## HfV3 (space group Fm-3m)
PBEsol results
volume: 14.9 Å3/atom